DFT results

r²SCAN gives an O atom (neighbours Zn at 1.95 Å (which has 5 O), In at 2.08 Å (5 O), In at 2.10 Å (5 O); 2.4 Å from the defect) at interstitial H (charge -1; as H on metal; nearest metals In at 1.9 Å, In at 2.5 Å, In at 2.5 Å, Zn at 2.5 Å and Ga at 2.7 Å) in a-InGaZnO (In:Ga:Zn = 2:1:3) (remark: such values missed their lab check; a learned potential made the glass; usually not the lowest form at this charge) a quadrupole coupling C_Q of ¹⁷O of 2.84 MHz and a field-gradient asymmetry η of 0.74.
PBEsol on HSE06 geometries gives Pd on Ti's site in tetragonal SrTiO3 (space group I4/mcm) (charge -1, spin 1/2, about C1 symmetry, nucleus: Sr with 12 O at 2.56 to 2.90 Å, 3.39 Å from the atom with the most spin) (remark: some of the distortion may be the host's own) a net spin on the atom (in its Voronoi cell) of -0.001 electrons.
harmonic transition-state theory on RPBE//rev-vdW-DF2 predicts that H loss from SiH3N(CH3)2* to form SiH2N(CH3)2* and H* on the Si-terminated (111) facet of C54-type TiSi2 already bearing 10.3 Cl adatoms per nm² (simulation cell of 1.36 nm² in the surface plane) (remark: the layer has a lower arrangement that the search missed; the surface itself rearranges; counts from the reactant's rearranged layer; the top may be too high, as its layer is in a higher form than the reactant's; may include a further rebuilding of the surface; may be too fast, as any rise to the separated fragments isn't counted) has a log10 of the reaction probability per collision from the gas (300 °C, if the layer doesn't block it) of -28.2.
r²SCAN predicts that an In atom (with a share of the trapped electrons; neighbours O at 2.15, 2.26, 2.30, 2.37 and 2.62 Å; nearest metal In at 2.90 Å; 2.84 Å from the defect) at interstitial H (charge -1; as a hydroxyl; nearest metals Zn at 2.6 Å, Zn at 2.7 Å, Ga at 2.7 Å, In at 2.8 Å and Ga at 2.9 Å) in amorphous In-Ga-Zn oxide (In:Ga:Zn = 1:3:2) (remark: such values missed their lab check, which had only other elements; a learned potential made the glass; metals trap two of the electrons, and in HSE06 such forms are almost never as stable as charge +1) has a quadrupole coupling C_Q of ¹¹⁵In of -308 MHz and a field-gradient asymmetry η of 0.71.
r²SCAN predicts that the (Be_Ga + Zr_Ga) complex in beta-Ga2O3 (charge 0, at a 4-fold site of Ga and a 6-fold site of Ga, C1 symmetry, atom: the defect's Be, with 4 O as neighbours) has a single-atom (Einstein) wavenumber (stiffest axis, with all other atoms held) of 688 cm-1, a single-atom (Einstein) wavenumber (middle axis, with all other atoms held) of 572 cm-1 and a single-atom (Einstein) wavenumber (softest axis, with all other atoms held) of 505 cm-1.
r2SCAN on HSE06 geometries predicts that Tc on Al's site in alpha-Al2O3 (space group R-3c) (charge +3, spin 1/2, about C1 symmetry, nucleus: Al with 6 O at 1.84 to 1.95 Å, 3.35 Å from the atom with the most spin) has a net spin on the atom (in its Voronoi cell) of 0.005 electrons.
r2SCAN + T-matrix and Boltzmann transport gives Al_Sn in rutile SnO2 (charge state 0, 1 unpaired electron, defect density 1e20 cm⁻³, isotropic average) (remark: this method missed its lab check; leaves out scattering by the defect's spin or reorientation; sensitive to a small gap between the defect's levels) a lattice thermal conductivity at 300 K (with only the defect's mass change) of 40.6 W/(m K) and a lattice thermal conductivity at 300 K (with only the defect's force-constant change) of 31.8 W/(m K).
PBEsol on r2SCAN+rVV10 geometries predicts that an unsupported (111) thin film of brookite-phase TiO2 with 4 cation layers (orientation given for a 9.2 × 5.4 × 5.1 Å bulk cell, each surface carrying 7 adsorbed H2O per 74 Å²) (remark: not checked against measurements; some molecules are loosely bound and turn easily; sensitive to the arrangement of H) has a magnitude of the difference between its faces' vacuum levels of 0.02 eV.
r2SCAN ΔSCF on r2SCAN+rVV10 geometries gives a Mo atom (bonded to 6 C) of intact adsorbed Mo(CO)6 on fluorinated (001)-oriented m-HfO2 slab with 7.6 bridge-bonded F atoms per nm² (surface coverage 0.95 nm⁻²) (remark: not checked against measurements; one of several forms of this termination; the surface is metastable, as it has a lower form; less sure for a transition metal in a compound) a core-level Mo 3d5/2 binding-energy shift (relative to Mo bonded to 6 C in gaseous hexacarbonylmolybdenum) of 0.12 eV, an initial-state part of the Mo 3d5/2 shift (relative to Mo bonded to 6 C in gaseous hexacarbonylmolybdenum) of 1.01 eV and a final-state (screening) part of the Mo 3d5/2 shift (relative to Mo bonded to 6 C in gaseous hexacarbonylmolybdenum) of -0.89 eV.
B3LYP-D4/C-PCM predicts that the sixth transition state in the aqueous cleavage of the Si-N bond of Si(NH2)2(OH)-NH2 (a cluster model of silicon nitride) by HF with H3PO4 (3 further explicit waters, etchant at 1 mol/L, its parts already together, associative path; at this point: Si-N breaks) has a Si-N distance (bond to the leaving group) of 2.937 Å and a magnitude of the imaginary frequency of 141 cm-1.
HSE06 gives Pt_Sb in BiSbTe3 (space group P2/m, No. 10) (chemically ordered alloy) (remark: this method missed its lab check) a highest stable charge of 1 e and a lowest stable charge of -1 e.
rev-vdW-DF2 predicts that the reaction C2H5* → CH3CH* + H* on Al/Ru-terminated RuAl(110) (remark: this method missed its lab check) has an activation barrier from the adsorbed reactant of 0.21 eV.
r²SCAN predicts that Ca diffusion via vacancies in Mo2C (space group Pbcn, No. 60) (substituting for Mo, with an Mo vacancy partner, cell setting a < c < b) (remark: this method missed its lab check) has an activation energy of diffusion at a fixed vacancy concentration of 2.37 eV.
RPBE on rescaled r2SCAN geometries gives Br trapped at a vacancy of Ta in TaN (space group P-6m2) (Br next to 6 N and 7 Ta) (remark: not checked against measurements; the small cell strains the interstitial, raising its energy) a binding energy of interstitial Br to the vacancy (positive if they attract, without zero-point energy) of 6.92 eV and a binding energy of interstitial Br to the vacancy (positive if they attract, with zero-point energy from r2SCAN) of 6.95 eV.
harmonic transition-state theory on optB88-vdW//rev-vdW-DF2 predicts that CH2C(O)CHCCH(ad) → CH2CCHCCH(ad) + O(ad) on Al/Ir-terminated IrAl(110) precovered with 11.7 × 10¹⁴ Al atoms/cm² (simulation cell of 1.02 nm² in the surface plane) (remark: the same calculation in rev-vdW-DF2 missed its lab check on clean surfaces' barriers; the surface itself rearranges) has a log10 of the forward rate constant in s⁻¹ (200 °C) of 1.5, a log10 of the forward rate constant in s⁻¹ (300 °C) of 3.7 and a log10 of the forward rate constant in s⁻¹ (400 °C) of 5.3.
r²SCAN predicts that (O2)_i in a-In2O3 (mean of void-adjacent sites) (remark: a learned potential made the glass; not checked against measurements; it may sooner change its charge at most sites; a lower hop is often missed; one hop doesn't show how mobile it is; the sites that gave a value needn't be typical) has a lowest single-hop barrier (charge 0, O2 moves to another place) of 1.38 eV.